{"compound": "nitrogen on the oxygen site near the interface of a-Al₂O₃ on a-InGa₃Zn₂O₈", "system": "layer: amorphous InGa₃Zn₂O₈, distance from interface 1: 0.2 Å, bonded atoms: 1 Al + 1 Ga + 1 Zn", "method": "DFT-HSE06", "remark": "one site in one model; the glass itself may hold the carrier; includes a wider rearrangement of the stack; not converged with the cell's size; this method missed its lab check", "transition level above valence band of amorphous InGa3Zn2O8 (+2/0) [eV]": 2.30, "transition level below conduction band of amorphous InGa3Zn2O8 (+2/0) [eV]": 0.56, "transition level above valence band of amorphous Al2O3 (+2/0) [eV]": 2.04, "transition level below conduction band of amorphous Al2O3 (+2/0) [eV]": 3.40}